Relaxed structures from a DFT study of TiAl (P4/mmm); L10 structure, in tension along [101]

They can include metastable forms, forms that only their symmetry keeps from distorting, and reference structures, such as a clean host or a free molecule. Many lattices were held, and may come from another functional.

The crystal (TiAl), relaxed in r2SCAN with its tensile strain held at 1% and its other strains free:
{"group": "C2/m", "cell": {"a": 3.997, "b": 3.954, "c": 4.086, "beta": 90.49}, "sites": [["Al", "2d", 0, 0.5, 0.5], ["Ti", "2a", 0, 0, 0]]}

The crystal (TiAl), relaxed in r2SCAN with its tensile strain held at 2.5% and its other strains free:
{"group": "C2/m", "cell": {"a": 4.03, "b": 3.918, "c": 4.123, "beta": 91.2}, "sites": [["Al", "2d", 0, 0.5, 0.5], ["Ti", "2a", 0, 0, 0]]}

The crystal (TiAl), relaxed in r2SCAN with its tensile strain held at 5% and its other strains free:
{"group": "C2/m", "cell": {"a": 4.087, "b": 3.848, "c": 4.187, "beta": 92.31}, "sites": [["Al", "2d", 0, 0.5, 0.5], ["Ti", "2a", 0, 0, 0]]}

The crystal (TiAl), relaxed in r2SCAN with its tensile strain held at 7.5% and its other strains free:
{"group": "C2/m", "cell": {"a": 4.144, "b": 3.785, "c": 4.248, "beta": 93.44}, "sites": [["Al", "2d", 0, 0.5, 0.5], ["Ti", "2a", 0, 0, 0]]}

The crystal (TiAl), relaxed in r2SCAN with its tensile strain held at 10% and its other strains free:
{"group": "C2/m", "cell": {"a": 4.199, "b": 3.725, "c": 4.306, "beta": 94.62}, "sites": [["Al", "2d", 0, 0.5, 0.5], ["Ti", "2a", 0, 0, 0]]}

The crystal (TiAl), relaxed in r2SCAN with its tensile strain held at 12.5% and its other strains free:
{"group": "C2/m", "cell": {"a": 4.258, "b": 3.657, "c": 4.364, "beta": 95.73}, "sites": [["Al", "2d", 0, 0.5, 0.5], ["Ti", "2a", 0, 0, 0]]}

The crystal (TiAl), relaxed in r2SCAN with its tensile strain held at 15% and its other strains free:
{"group": "C2/m", "cell": {"a": 4.32, "b": 3.573, "c": 4.424, "beta": 96.73}, "sites": [["Al", "2d", 0, 0.5, 0.5], ["Ti", "2a", 0, 0, 0]]}

The crystal (TiAl), relaxed in r2SCAN with its tensile strain held at 17.5% and its other strains free:
{"group": "C2/m", "cell": {"a": 4.391, "b": 3.459, "c": 4.491, "beta": 97.51}, "sites": [["Al", "2d", 0, 0.5, 0.5], ["Ti", "2a", 0, 0, 0]]}

The crystal (TiAl), relaxed in r2SCAN with its tensile strain held at 13.75% and its other strains free:
{"group": "C2/m", "cell": {"a": 4.289, "b": 3.613, "c": 4.395, "beta": 96.22}, "sites": [["Al", "2d", 0, 0.5, 0.5], ["Ti", "2a", 0, 0, 0]]}

The crystal (TiAl), relaxed in PBEsol with its tensile strain held at 1% and its other strains free:
{"group": "C2/m", "cell": {"a": 3.978, "b": 3.928, "c": 4.064, "beta": 90.46}, "sites": [["Al", "2d", 0, 0.5, 0.5], ["Ti", "2a", 0, 0, 0]]}

The crystal (TiAl), relaxed in PBEsol with its tensile strain held at 2.5% and its other strains free:
{"group": "C2/m", "cell": {"a": 4.014, "b": 3.884, "c": 4.102, "beta": 91.11}, "sites": [["Al", "2d", 0, 0.5, 0.5], ["Ti", "2a", 0, 0, 0]]}

The crystal (TiAl), relaxed in PBEsol with its tensile strain held at 5% and its other strains free:
{"group": "C2/m", "cell": {"a": 4.071, "b": 3.815, "c": 4.165, "beta": 92.22}, "sites": [["Al", "2d", 0, 0.5, 0.5], ["Ti", "2a", 0, 0, 0]]}

The crystal (TiAl), relaxed in PBEsol with its tensile strain held at 7.5% and its other strains free:
{"group": "C2/m", "cell": {"a": 4.126, "b": 3.749, "c": 4.228, "beta": 93.35}, "sites": [["Al", "2d", 0, 0.5, 0.5], ["Ti", "2a", 0, 0, 0]]}

The crystal (TiAl), relaxed in PBEsol with its tensile strain held at 10% and its other strains free:
{"group": "C2/m", "cell": {"a": 4.183, "b": 3.684, "c": 4.286, "beta": 94.49}, "sites": [["Al", "2d", 0, 0.5, 0.5], ["Ti", "2a", 0, 0, 0]]}

The crystal (TiAl), relaxed in PBEsol with its tensile strain held at 12.5% and its other strains free:
{"group": "C2/m", "cell": {"a": 4.241, "b": 3.618, "c": 4.343, "beta": 95.62}, "sites": [["Al", "2d", 0, 0.5, 0.5], ["Ti", "2a", 0, 0, 0]]}

The crystal (TiAl), relaxed in PBEsol with its tensile strain held at 15% and its other strains free:
{"group": "C2/m", "cell": {"a": 4.3, "b": 3.531, "c": 4.409, "beta": 96.58}, "sites": [["Al", "2d", 0, 0.5, 0.5], ["Ti", "2a", 0, 0, 0]]}

The crystal (TiAl), relaxed in PBEsol with its tensile strain held at 17.5% and its other strains free:
{"group": "C2/m", "cell": {"a": 4.373, "b": 3.411, "c": 4.479, "beta": 97.25}, "sites": [["Al", "2d", 0, 0.5, 0.5], ["Ti", "2a", 0, 0, 0]]}

The crystal (TiAl), relaxed in PBEsol with its tensile strain held at 13.6% and its other strains free:
{"group": "C2/m", "cell": {"a": 4.266, "b": 3.578, "c": 4.374, "beta": 96.02}, "sites": [["Al", "2d", 0, 0.5, 0.5], ["Ti", "2a", 0, 0, 0]]}

The crystal (TiAl), relaxed in RPBE with its tensile strain held at 1% and its other strains free:
{"group": "C2/m", "cell": {"a": 4.046, "b": 4.001, "c": 4.128, "beta": 90.49}, "sites": [["Al", "2d", 0, 0.5, 0.5], ["Ti", "2a", 0, 0, 0]]}

The crystal (TiAl), relaxed in RPBE with its tensile strain held at 2.5% and its other strains free:
{"group": "C2/m", "cell": {"a": 4.081, "b": 3.963, "c": 4.165, "beta": 91.2}, "sites": [["Al", "2d", 0, 0.5, 0.5], ["Ti", "2a", 0, 0, 0]]}

The crystal (TiAl), relaxed in RPBE with its tensile strain held at 5% and its other strains free:
{"group": "C2/m", "cell": {"a": 4.139, "b": 3.893, "c": 4.228, "beta": 92.32}, "sites": [["Al", "2d", 0, 0.5, 0.5], ["Ti", "2a", 0, 0, 0]]}

The crystal (TiAl), relaxed in RPBE with its tensile strain held at 7.5% and its other strains free:
{"group": "C2/m", "cell": {"a": 4.196, "b": 3.83, "c": 4.287, "beta": 93.49}, "sites": [["Al", "2d", 0, 0.5, 0.5], ["Ti", "2a", 0, 0, 0]]}

The crystal (TiAl), relaxed in RPBE with its tensile strain held at 10% and its other strains free:
{"group": "C2/m", "cell": {"a": 4.254, "b": 3.766, "c": 4.345, "beta": 94.65}, "sites": [["Al", "2d", 0, 0.5, 0.5], ["Ti", "2a", 0, 0, 0]]}

The crystal (TiAl), relaxed in RPBE with its tensile strain held at 12.5% and its other strains free:
{"group": "C2/m", "cell": {"a": 4.312, "b": 3.703, "c": 4.401, "beta": 95.82}, "sites": [["Al", "2d", 0, 0.5, 0.5], ["Ti", "2a", 0, 0, 0]]}

The crystal (TiAl), relaxed in RPBE with its tensile strain held at 15% and its other strains free:
{"group": "C2/m", "cell": {"a": 4.377, "b": 3.619, "c": 4.459, "beta": 96.84}, "sites": [["Al", "2d", 0, 0.5, 0.5], ["Ti", "2a", 0, 0, 0]]}

The crystal (TiAl), relaxed in RPBE with its tensile strain held at 17.5% and its other strains free:
{"group": "C2/m", "cell": {"a": 4.457, "b": 3.504, "c": 4.518, "beta": 97.62}, "sites": [["Al", "2d", 0, 0.5, 0.5], ["Ti", "2a", 0, 0, 0]]}

The crystal (TiAl), relaxed in RPBE with its tensile strain held at 13.65% and its other strains free:
{"group": "C2/m", "cell": {"a": 4.341, "b": 3.663, "c": 4.429, "beta": 96.28}, "sites": [["Al", "2d", 0, 0.5, 0.5], ["Ti", "2a", 0, 0, 0]]}
